DFT results

At the DFT-PBEsol level, the (100) IrRh₂Co₄ surface (space group C2/m) (8.5 Å film) shows an electron work function of 4.74 eV. According to SOGGA, a Ni_{Ru} center in BaLaRu₂Ge₂ (space group P4mm) (1 in 8) has a density of states within about 0.4 eV of the Fermi energy of 0.698 states/eV per atom. According to DFT-r2SCAN, the (10-10) Sr₂Ag₃In₆ surface (space group P-62m) (14.6 Å film) (remark: doubtful) has a density of states within about 0.2 eV of the Fermi energy of 0.330 states/eV per atom. According to DFT-PBEsol, Mn substituting for Mo in ZnMoO4 (space group P2/c) (1 in 4) has a total magnetization of the cell of 1 μB and a maximum local spin moment of 0.852 μB.